First-principles data

calcium arsenate fluoride (Ca₅(AsO₄)₃F) (No. 2), (101) surface, top layer a half-occupied layer of O, then Ca, a half-occupied layer of O and O / DFT-r2SCAN / filled surface-state level above Ev: 0.33 eV / offset of the empty surface band minimum below the bulk CBM: 0.14 eV / scalar surface stress ½ Tr f (positive if tensile): -0.6 N/m
SrCaO2 (R-3m), (10-14) surface, ending in SrCaO2 over SrCaO2 / DFT-r2SCAN / filled surface-state level above Ev: 0.17 eV / offset of the empty surface band minimum below the bulk CBM: 0.56 eV / scalar surface stress ½ Tr f (positive if tensile): 1.9 N/m
manganese orthoarsenate (Mn₃(AsO₄)₂) (No. 14), (10-4) surface, top layer a half-occupied layer of O, then a half-occupied layer of O and O / r2SCAN+U / filled surface-state level above Ev: 0.21 eV / scalar surface stress ½ Tr f (positive if tensile): 1.8 N/m
cadmium diphosphate (Cd₂P₂O₇) (No. 2), (011) surface, top layer a half-occupied layer of O, then Cd / DFT-r2SCAN / filled surface-state level above Ev: 0.23 eV / scalar surface stress ½ Tr f (positive if tensile): 1.4 N/m